C16H24I4CuN2 (C2); HSE06+D3; crystal density 2.303 g/cm3; mean nearest-neighbor separation 1.250 Å; lattice constant a 10.81 Å; b 7.655 Å; c lattice constant 14.27 Å; lattice parameter β (conventional cell) 94.73 degrees
Hf2MnNi2 (Immm); r2SCAN meta-GGA; crystal density 11.22 g/cm3; mean nearest-neighbor separation 2.490 Å; lattice constant a 4.032 Å; b 5.131 Å; c lattice constant 7.574 Å; mean bond length between the Hf site and its 15 nearest neighbours 2.995 Å
Sr2HfBiO6 (R3); DFT (PBEsol); crystal density 7.510 g/cm3; mean nearest-neighbor separation 2.164 Å; lattice constant a 5.925 Å; c lattice constant 14.38 Å; mean bond length between the Sr site and its 6 nearest neighbours 2.629 Å
Ba3SrZn2O6 (C2); r2SCAN meta-GGA; crystal density 5.923 g/cm3; mean nearest-neighbor separation 2.214 Å; lattice constant a 5.583 Å; b 13.20 Å; c lattice constant 5.576 Å; lattice parameter β (conventional cell) 97.64 degrees
Pt5Si2 (C2/c); r2SCAN meta-GGA; crystal density 16.15 g/cm3; mean nearest-neighbor separation 2.402 Å; lattice constant a 13.38 Å; b 6.071 Å; c lattice constant 5.390 Å; lattice parameter β (conventional cell) 104.4 degrees
ScPtCu2 (P4/mmm); r2SCAN meta-GGA; crystal density 10.42 g/cm3; mean nearest-neighbor separation 2.711 Å; lattice constant a 3.834 Å; c lattice constant 3.982 Å; mean bond length between the Cu site and its 12 nearest neighbours 2.746 Å
SrMg2Ti2O7 (Cm), Cm order with 50% unlike pairs; HSE06 hybrid DFT; crystal density 4.215 g/cm3; mean nearest-neighbor separation 1.952 Å; lattice constant a 5.781 Å; b 16.22 Å; c lattice constant 5.782 Å; lattice parameter β (conventional cell) 90.31 degrees
Zr8FeCoZn2 (I4/mmm); DFT (PBEsol); crystal density 7.242 g/cm3; mean nearest-neighbor separation 2.815 Å; lattice constant a 4.528 Å; c lattice constant 21.81 Å; first-shell ⟨d⟩ at the Zr site 3.040 Å
Zr3Co4Ge4 (Immm); r2SCAN meta-GGA; crystal density 8.178 g/cm3; mean nearest-neighbor separation 2.482 Å; lattice constant a 3.827 Å; b 6.583 Å; c lattice constant 12.89 Å; mean bond length between the Co site and its 10 nearest neighbours 2.613 Å
Ag2HgGeSe2Te2 (C2); r2SCAN meta-GGA; crystal density 6.365 g/cm3; mean nearest-neighbor separation 2.566 Å
Li3Cu7 (C2/m); r2SCAN meta-GGA; crystal density 6.586 g/cm3; mean nearest-neighbor separation 2.511 Å; lattice constant a 12.94 Å; b 3.616 Å; c lattice constant 5.084 Å; lattice parameter β (conventional cell) 99.07 degrees
Na2Se (P6_3/mmc); DFT (PBEsol); crystal density 3.075 g/cm3; mean nearest-neighbor separation 2.946 Å; lattice constant a 4.839 Å; c lattice constant 6.655 Å; first-shell ⟨d⟩ at the Na site 3.099 Å; vs observed: Na2Se (fluorite, Fm-3m): density 2.61 g/cm³ (X-ray)
La4PbAsTe2 (P2/m); r2SCAN meta-GGA; crystal density 6.687 g/cm3; mean nearest-neighbor separation 3.182 Å; lattice constant a 7.909 Å; b 4.567 Å; c lattice constant 7.964 Å; lattice parameter β (conventional cell) 109.4 degrees
Ti5Se4 (I4/m); DFT (PBEsol); crystal density 5.847 g/cm3; mean nearest-neighbor separation 2.582 Å; lattice constant a 9.592 Å; c lattice constant 3.428 Å; first-shell ⟨d⟩ at the Ti site 2.885 Å
C3H9ClGe (P2_1/m); HSE06+D3; crystal density 1.589 g/cm3; mean nearest-neighbor separation 1.230 Å; lattice constant a 6.267 Å; b 7.694 Å; c lattice constant 6.642 Å; lattice parameter β (conventional cell) 91.05 degrees
Ag3ScGa2Se6 (I-4); HSE06 hybrid DFT; crystal density 5.213 g/cm3; mean nearest-neighbor separation 2.497 Å; lattice constant a 6.030 Å; c lattice constant 34.41 Å; mean bond length between the Sc site and its 4 nearest neighbours 2.575 Å
Sc5Sb4Se (I4/m); r2SCAN meta-GGA; crystal density 5.372 g/cm3; mean nearest-neighbor separation 2.865 Å; lattice constant a 9.164 Å; c lattice constant 5.820 Å; mean bond length between the Se site and its 6 nearest neighbours 2.859 Å
Na4HClBr2 (P2/m); DFT (PBEsol); crystal density 2.657 g/cm3; mean nearest-neighbor separation 2.750 Å; lattice constant a 6.904 Å; b 3.997 Å; c lattice constant 6.916 Å; lattice parameter β (conventional cell) 109.3 degrees
Mn2CuAu3 (Cmmm); DFT (PBEsol); crystal density 14.02 g/cm3; mean nearest-neighbor separation 2.727 Å; lattice constant a 4.041 Å; b 12.15 Å; c lattice constant 3.687 Å; mean bond length between the Cu site and its 12 nearest neighbours 2.778 Å
ordered W0.5Mo0.5N (P-6m2); r2SCAN meta-GGA; crystal density 12.58 g/cm3; mean nearest-neighbor separation 2.169 Å; lattice constant a 2.859 Å; c lattice constant 5.740 Å; mean bond length between the W site and its 6 nearest neighbours 2.150 Å
ReMo3SSe7 (P3m1); rVV10; crystal density 7.016 g/cm3; mean nearest-neighbor separation 2.546 Å; lattice constant a 3.341 Å; c lattice constant 25.93 Å; mean bond length between the Re site and its 6 nearest neighbours 2.555 Å
BaV2O5 (C2/m); r2SCAN meta-GGA; crystal density 5.471 g/cm3; mean nearest-neighbor separation 1.955 Å; lattice constant a 16.82 Å; b 3.872 Å; c lattice constant 9.184 Å; lattice parameter β (conventional cell) 103.7 degrees
ordered Mg0.25Zn0.75Te (P3m1); DFT (PBEsol); crystal density 5.188 g/cm3; mean nearest-neighbor separation 2.645 Å; lattice constant a 4.340 Å; c lattice constant 14.34 Å; mean bond length between the Te site and its 4 nearest neighbours 2.669 Å
Co2Sn3 (R-3c); r2SCAN meta-GGA; crystal density 8.217 g/cm3; mean nearest-neighbor separation 2.527 Å; lattice constant a 6.187 Å; c lattice constant 17.33 Å; shortest Sn–X distance (X any atom) 2.527 Å